Simulation summary

compound, space group, functional, remark, E_f [eV per atom]
ordered AlTe0.5S0.5, C2/m, HSE06+D3(BJ), -, -0.67
CaGa3Al4, P4/mmm, PET-OMat-S (machine-learned potential), -, -0.16
ZrPbTe, P4/nmm, DFT (LDA), doubtful: it includes the strain energy of another functional's geometry, -0.56
Tl2PbBr2I2, C2/m, DFT (LDA), doubtful: it includes the strain energy of another functional's geometry, -0.89
FrScTe2, P63/mmc, DFT (LDA), -, -1.24
Cu2AlBSe4, I-4, DFT (LDA), doubtful: it includes the strain energy of another functional's geometry, -0.35
InAl3P3As, R3m, SCAN+rVV10, -, -0.57
Yb2ScInO, P4/mmm, r²SCAN+rVV10, -, -1.67
Ta2Pb, I4/mmm, DFT-PBEsol, -, 0.30
Cs2PdBr4, I4/mmm, AM05, -, -1.26
ZrTiSe4, C2/m, r²SCAN-L, doubtful: it includes the strain energy of another functional's geometry, -1.35
HgGeO3, R-3c, BEEF-vdW, -, -0.91
HgLaScCd, F-43m, vdW-DF2, doubtful: it includes the strain energy of another functional's geometry, -0.41
LaSeO3Cl, P21/m, MACE-MPA-0+D3(BJ) (machine-learned potential), -, -2.24
alpha-BaZrP2O8, C2/m, DFT-r2SCAN, -, -3.08
tantalum diarsenide, P6222, DFT-PBEsol, -, -0.18
HfAgGe, P-6m2, DFT-PBEsol, -, -0.26
K2PtH4, I4/mmm, DFT-HSE06, -, -0.48
YCu4Ag, F-43m, optB86b-vdW, -, -0.25
RbPbIrH6, P3m1, DFT (LDA), doubtful: it includes the strain energy of another functional's geometry, -0.26
BaGa2O4, Fd-3m, r²SCAN+D4, -, -2.12
Sc2Se, P-3m1, DFT-HSE06, doubtful: it includes the strain energy of another functional's geometry, -1.15
Rh5Ni, P4/mmm, SevenNet-0 (machine-learned potential), -, 0.05
In3Ga3As2P4, Pmm2, DFT-r2SCAN, -, -0.41
Mg2NaInSe4, Cm, DFT-r2SCAN, -, -1.19
BaTeSe2, P4mm, DFT-PBEsol, -, -1.07
TlPF4, C2, WC, -, -2.10
BaLa2TiO6, R3, DFT-PBEsol, -, -3.19
ordered Al0.75Ga0.25Se0.5S0.5, Pm, PET-OMat-S+D3(BJ) (machine-learned potential), -, -0.75
Mg6Ag2Pd, P-3m1, DFT (LDA), doubtful: it includes the strain energy of another functional's geometry, -0.27
Sn3Ge3S3Te2Se, Cm, PET-MAD-S 1.6 (machine-learned potential), -, -0.24
MgY2F8, C2/m, SCAN+rVV10, -, -4.34